Simulation summary

hexagonal lanthanum oxide (space group P-3m1), Hf_La-F_O complex, charge -1, spin 1/2, on the O site with 6 La at a mean 2.73 Å, about C1 symmetry, nucleus: La with 7 O at 2.30 to 2.90 Å, 3.7 Å from the atom with the most spin by r2SCAN on HSE06 geometries (remark: the cell is far too small for this state; the isotropic part lacks core polarization) → ¹³⁹La Fermi contact hyperfine coupling 18.3 MHz, anisotropic ¹³⁹La hyperfine coupling constant b (A∥ = a + 2b) 6.52 MHz